{"compound": "silicon", "space_group": "Fd3̄m", "system": "ordered alloy with Pb substituting for 1 of 16 Si atoms, electrically neutral F4̄3m cell of Si₁₅Pb, shear loading along [112̄] on (111), fully relaxed apart from the imposed shear", "method": "r2SCAN", "relative volume change at 21% shear strain [%]": -1.7, "relative volume change at 24.5% shear strain [%]": -2.4, "relative volume change at 28% shear strain [%]": -3.0, "relative volume change at 31.5% shear strain [%]": -3.8, "relative volume change at 35% shear strain [%]": -4.8, "relative volume change at 38.5% shear strain [%]": -5.7}
{"compound": "gallium arsenide", "space_group": "F4̄3m", "system": "ordered alloy with Sb substituting for 1 of 4 As atoms, neutral Ga₄As₃Sb supercell, space group P4̄3m, uniaxial tension along [111], all other stress components relaxed", "method": "r2SCAN", "ΔV/V_0 at 15% tensile strain [%]": 11.8, "ΔV/V_0 at 16.2% tensile strain [%]": 13.1, "ΔV/V_0 at 17.5% tensile strain [%]": 14.4}
{"compound": "aluminum", "space_group": "Fm3̄m", "system": "[100] tensile test at a constant confining pressure of 4 GPa, other stresses relaxed, stress and strain measured from the hydrostatically compressed state", "method": "r2SCAN", "remark": "past the first instability in r2SCAN", "ΔV/V_0 at 20% tensile strain [%]": 11.2, "ΔV/V_0 at 22.5% tensile strain [%]": 13.0, "ΔV/V_0 at 25% tensile strain [%]": 14.9, "ΔV/V_0 at 27.5% tensile strain [%]": 16.8, "ΔV/V_0 at 30% tensile strain [%]": 18.6, "ΔV/V_0 at 32.5% tensile strain [%]": 20.5}
{"compound": "silicon nitride", "space_group": "P6₃/m", "system": "β-Si₃N₄ prototype, compression ∥ [21̄1̄0], all other σ_ij = 0", "method": "r2SCAN", "dilatation ΔV/V_0 at an applied compressive strain of 12% [%]": -5.8, "dilatation ΔV/V_0 at an applied compressive strain of 14% [%]": -6.8, "dilatation ΔV/V_0 at an applied compressive strain of 14.2% [%]": -7.0}
{"compound": "titanium disilicide", "space_group": "Fddd", "system": "structure type C54, axis convention c > a > b, tensile axis [011], other σ_ij = 0", "method": "r2SCAN", "remark": "past the first instability in r2SCAN", "ΔV/V_0 at 12.5% tensile strain [%]": 7.8, "ΔV/V_0 at 15% tensile strain [%]": 9.2, "ΔV/V_0 at 17.5% tensile strain [%]": 10.5, "ΔV/V_0 at 20% tensile strain [%]": 11.6}
{"compound": "aluminum nitride", "space_group": "P6₃mc", "system": "ordered alloy with S substituting for 1 of 8 N atoms, B4 parent lattice, cell formula Al₈N₇S, cell symmetry P3m1, total charge 0, tensile axis [0001], uniaxial stress conditions", "method": "r2SCAN", "remark": "run without spin, though a magnetic state lies lower at the highest stress", "ΔV/V_0 at 1% tensile strain [%]": 0.6, "ΔV/V_0 at 2.5% tensile strain [%]": 1.6, "ΔV/V_0 at 5% tensile strain [%]": 3.3, "ΔV/V_0 at 7.5% tensile strain [%]": 5.1, "ΔV/V_0 at 10% tensile strain [%]": 7.2, "ΔV/V_0 at 11.8% tensile strain [%]": 8.7}
{"compound": "indium phosphide", "space_group": "F4̄3m", "system": "stretched equally in all directions within (111), thickness unconstrained", "method": "r2SCAN", "change in volume when biaxially strained by 0.8% [%]": 1.1, "change in volume when biaxially strained by 2% [%]": 2.8, "change in volume when biaxially strained by 4% [%]": 5.8, "change in volume when biaxially strained by 6% [%]": 8.8, "change in volume when biaxially strained by 8% [%]": 12.0, "change in volume when biaxially strained by 10% [%]": 15.2}
{"compound": "tungsten disilicide", "space_group": "I4/mmm", "system": "C11b crystal, compressed along [110], cell otherwise free to relax", "method": "r2SCAN", "remark": "past the first instability in r2SCAN", "dilatation ΔV/V_0 at an applied compressive strain of 16% [%]": -8.4, "dilatation ΔV/V_0 at an applied compressive strain of 17.4% [%]": -7.8, "dilatation ΔV/V_0 at an applied compressive strain of 18% [%]": -7.6, "dilatation ΔV/V_0 at an applied compressive strain of 19% [%]": -7.0, "dilatation ΔV/V_0 at an applied compressive strain of 20% [%]": -5.6}
{"compound": "gallium nitride", "space_group": "P6₃mc", "system": "wurtzite, [21̄1̄0] tension at a fixed hydrostatic pressure of 4 GPa, other stress components relaxed, stress and strain relative to the hydrostatic state", "method": "r2SCAN", "ΔV/V_0 at 15% tensile strain [%]": 5.3, "ΔV/V_0 at 17.5% tensile strain [%]": 5.7, "ΔV/V_0 at 20% tensile strain [%]": 5.9, "ΔV/V_0 at 22.5% tensile strain [%]": 5.5, "ΔV/V_0 at 23.8% tensile strain [%]": 5.2, "ΔV/V_0 at 25% tensile strain [%]": 4.6}
{"compound": "lithium niobate", "space_group": "R3c", "system": "LiNbO3-type structure, in hydrostatic tension", "method": "r2SCAN", "relative volume change at 0.8% mean linear strain [%]": 2.4, "relative volume change at 2% mean linear strain [%]": 6.1, "relative volume change at 4% mean linear strain [%]": 12.5}
{"compound": "nickel monoaluminide", "space_group": "Pm3̄m", "system": "strained along the (111) plane normal, no lateral cell relaxation", "method": "r2SCAN", "remark": "past the first instability in r2SCAN", "ΔV/V_0 at 33% tensile strain [%]": 33.0, "ΔV/V_0 at 36% tensile strain [%]": 36.0}
{"compound": "magnesium oxide", "space_group": "Fm3̄m", "system": "under (110)[001] shear, all other stress components relaxed", "method": "r2SCAN", "remark": "past the first instability in r2SCAN", "relative volume change at 31.5% shear strain [%]": 1.8, "relative volume change at 33.8% shear strain [%]": 2.4, "relative volume change at 35% shear strain [%]": 2.8, "relative volume change at 36.8% shear strain [%]": 3.5, "relative volume change at 38.5% shear strain [%]": 4.1}